| Crystal | System | Theory | Remark | log10(r_net / s⁻¹) per site at 150 °C, competing reactions neglected | log10(r_net / s⁻¹) per site at 250 °C, competing reactions neglected | log10(r_net / s⁻¹) per site at 350 °C, competing reactions neglected |
|---|---|---|---|---|---|---|
| amorphous HfO2 with 6.7 OH per 100 Å² of surface | reaction O-H* + Hf(OtBu)4 → O-Hf(OtBu)3* + tBuOH (Hf(OtBu)4 = tetrakis(tert-butoxo)hafnium) at a full inhibitor layer of butanethiol (bound by BuSH + OH* → C4H9S* + H2O; 3.3 per nm²), A = 1.19 nm², P = 10 Pa | transition-state theory on optB88-vdW//r2SCAN+rVV10 | not checked against measurements; a surface atom is drawn up, over an unknown barrier; an unconfirmed saddle; crowded by its periodic images; one patch of a glass that a learned potential made; with estimated vibrations | -9.6 | -8.9 | -8.7 |